Calculations on Sn-site Fe in rutile tin(IV) oxide (charge +1, spin 3/2, about D2h symmetry, nucleus: Sn with 6 O at 2.05 to 2.12 Å, 3.69 Å from the atom with the most spin, mean of 4 alike) with HSE06 (remark: the ground state is unsure; the isotropic part lacks core polarization) yield a Fermi contact term of the ¹¹⁹Sn hyperfine interaction of -24.8 MHz and a ¹¹⁹Sn dipolar hyperfine coupling T (A∥ = a_iso + 2T) of -0.75 MHz.